Simulation summary

formula	symmetry	system	theory	remark	result
cubic TaWTi2	F-43m	-	SevenNet-l3i5 (machine-learned potential)	-	elastic constant C11 226.6 GPa; elastic constant C12 165.8 GPa; elastic constant C44 -5.55 GPa
hexagonal Au2AgSn	P-6m2	-	MACE-MPA-0 (machine-learned potential)	-	elastic constant C11 66.15 GPa; elastic constant C12 76.66 GPa; elastic constant C13 61.65 GPa; elastic constant C33 117.9 GPa; elastic constant C44 20.15 GPa
β-PbO2	-	-	PBEsol	doubtful: the cell is unstable against strain in DFT	elastic constant C11 100.4 GPa; elastic constant C12 150.7 GPa; elastic constant C13 116.3 GPa; elastic constant C33 262.9 GPa; elastic constant C44 43.93 GPa
cubic YAg2Sn	Fm-3m	-	PET-OMAD-S (machine-learned potential)	-	elastic constant C11 77.65 GPa; elastic constant C12 77.71 GPa; elastic constant C44 37.10 GPa
PdAuSiSb	P3m1	-	PBEsol	doubtful: the cell is unstable against strain in DFT	elastic constant C11 143.1 GPa; elastic constant C12 103.1 GPa; elastic constant C13 97.79 GPa; elastic constant C33 167.7 GPa; elastic constant C44 -16.71 GPa
cubic AsB3N4	P-43m	-	PET-OMat-S (machine-learned potential)	-	elastic constant C11 296.7 GPa; elastic constant C12 155.7 GPa; elastic constant C44 -947.5 GPa
NiMo	Pm-3m	-	PBEsol	doubtful: the cell is unstable against strain in DFT	elastic constant C11 109.3 GPa; elastic constant C12 330.7 GPa; elastic constant C44 88.40 GPa
CsCl-type MgAu	-	-	EAM (force field)	-	elastic constant C11 86.19 GPa; elastic constant C12 103.2 GPa; elastic constant C44 65.94 GPa
cubic TiWRuAl	F-43m	-	PET-OMAD-S (machine-learned potential)	doubtful: the cell is unstable against strain in DFT	elastic constant C11 172.5 GPa; elastic constant C12 224.4 GPa; elastic constant C44 41.50 GPa
AgSn3	P-3m1	-	PBEsol	doubtful: the cell is unstable against strain in DFT	elastic constant C11 68.55 GPa; elastic constant C12 61.23 GPa; elastic constant C13 47.32 GPa; elastic constant C33 99.34 GPa; elastic constant C44 -12.01 GPa
cubic ZnCu2Ge	Fm-3m	-	PET-OMat-S (machine-learned potential)	doubtful: the cell is unstable against strain in DFT	elastic constant C11 77.98 GPa; elastic constant C12 106.2 GPa; elastic constant C44 17.88 GPa
tetragonal NbCu	I41/amd	-	PET-MAD-S 1.6 (machine-learned potential)	-	elastic constant C11 172.4 GPa; elastic constant C12 222.9 GPa; elastic constant C13 95.16 GPa; elastic constant C33 237.6 GPa; elastic constant C44 35.34 GPa
tetragonal HfVGe2	P4/mmm	-	SevenNet-0 (machine-learned potential)	not the ground state	elastic constant C11 149.3 GPa; elastic constant C12 157.6 GPa; elastic constant C13 12.89 GPa; elastic constant C33 309.5 GPa; elastic constant C44 -13.03 GPa
tetragonal NaSn	P4/mmm	-	PET-OMAD-S (machine-learned potential)	-	elastic constant C11 54.05 GPa; elastic constant C12 21.99 GPa; elastic constant C13 19.59 GPa; elastic constant C33 34.04 GPa; elastic constant C44 16.44 GPa
tetragonal Ta2PtAl5	P4/mmm	-	EAM (force field)	doubtful: it relaxed to a cell whose proportions differ from the given one's by over 8%	elastic constant C11 159.9 GPa; elastic constant C12 183.0 GPa; elastic constant C13 101.7 GPa; elastic constant C33 139.2 GPa; elastic constant C44 35.54 GPa
rhombohedral NaN3	R-3m	under 6 GPa pressure	PBEsol	-	elastic constant C11 58.84 GPa; elastic constant C12 39.90 GPa; elastic constant C13 49.84 GPa; elastic constant C33 168.7 GPa; elastic constant C44 -35.48 GPa
tetragonal TaWAl4	P4/mmm	-	PBEsol	doubtful: the cell is unstable against strain in DFT	elastic constant C11 114.8 GPa; elastic constant C12 204.4 GPa; elastic constant C13 119.0 GPa; elastic constant C33 203.6 GPa; elastic constant C44 127.4 GPa
delafossite AgInO2	R-3m	at 16 GPa	PBEsol	-	elastic constant C11 238.5 GPa; elastic constant C12 130.2 GPa; elastic constant C13 158.2 GPa; elastic constant C33 469.4 GPa; elastic constant C44 -6.80 GPa
hexagonal AgCu2Al	P-6m2	-	PBEsol	doubtful: the cell is unstable against strain in DFT	elastic constant C11 87.42 GPa; elastic constant C12 126.3 GPa; elastic constant C13 83.79 GPa; elastic constant C33 161.2 GPa; elastic constant C44 31.39 GPa
rhombohedral NaHF2	R-3m	under 6 GPa pressure	PBEsol	-	elastic constant C11 65.57 GPa; elastic constant C12 45.90 GPa; elastic constant C13 60.39 GPa; elastic constant C33 158.8 GPa; elastic constant C44 -6.97 GPa
cubic Zn3Au	Fm-3m	-	PET-OMAD-S (machine-learned potential)	doubtful: the cell is unstable against strain in DFT	elastic constant C11 92.48 GPa; elastic constant C12 118.2 GPa; elastic constant C44 40.84 GPa
rhombohedral AgHF2	R-3m	lattice parameters set to NaHF2 values	PBE	-	elastic constant C11 52.36 GPa; elastic constant C12 95.15 GPa; elastic constant C13 98.07 GPa; elastic constant C33 110.4 GPa; elastic constant C44 -19.76 GPa
VSi3	I4/mmm	-	PET-OMat-S (machine-learned potential)	doubtful: the cell is unstable against strain in DFT	elastic constant C11 23.60 GPa; elastic constant C12 252.1 GPa; elastic constant C13 69.76 GPa; elastic constant C33 185.7 GPa; elastic constant C44 -21.96 GPa
CuRhO2	R-3m	-	PBEsol	doubtful: the cell is unstable against strain in DFT	elastic constant C11 199.2 GPa; elastic constant C12 231.7 GPa; elastic constant C13 161.0 GPa; elastic constant C33 171.0 GPa; elastic constant C44 -77.33 GPa